Computed values

Within vdW-DF2, LaFCl$_2$ (space group R3m) (uniaxial strain ∥ [1$\bar{1}$00]: +1.5%, transverse dimensions constant) is found to have a theoretical band gap of 3.45 eV.

Within EAM (force field), TiCu$_5$ (space group F$\bar{4}$3m) (+1% strain applied along the [110] axis) is found to have a volume of 13.2 Å³ per atom.

SrCuSb (space group P6$_3$/mmc) was studied in HISS+SOC, where its theoretical smallest direct gap equals 1.107 eV.

cubic sodium gold telluride (Na3AuTe2) (space group I4132) (+3.6% uniaxial strain along [111]) was studied in hybrid DFT (HSE06), where its lattice constant a equals 11.47 Å, its density equals 4.590 g/cm³, its mean distance to the nearest neighbour equals 2.891 Å, its shortest distance from Na to its first shell of neighbours equals 3.177 Å, its longest distance from Na to its first shell of neighbours equals 3.649 Å and its mean transverse strain equals -0.984 %.

MgCu$_2$SiSSe$_3$ (space group Cm) (Cm ordering, 50% unlike pairs) was studied in SevenNet-l3i5 (machine-learned potential), where its formation energy equals -0.56 eV per atom.

Ti$_3$MoC$_3$N (space group R3m) ((10$\bar{1}$0)-plane biaxial strain: -2.25%) was studied in mBEEF, where its density of states within about 0.2 eV of the Fermi level equals 0.353 states/eV per atom.

Within hybrid DFT (HSE06), Mg$_2$CoSn (space group P6$_3$/mmc) is found to have a density of states within about 0.2 eV of the Fermi level of 0.336 states/eV per atom.

Ti$_4$FeCu$_3$ (space group P4/mmm) was studied in SevenNet-0 (machine-learned potential) (remark: doubtful: it relaxed to a cell whose proportions differ from the given one's by over 8%), where its lowest optical phonon at the zone centre (negative if imaginary) equals 60.27 cm⁻¹.